According to r2SCAN meta-GGA, the point defect B$_{i}$ in Hf$_{2}$NbC$_{2}$ (C2/c, no. 15) has a binding energy (BE) of one additional B atom of 1.37 eV, an effective volume of one added boron atom of 2.6 Å^3 and a change in total magnetization of the cell upon insertion of one B atom of 0.00 μB.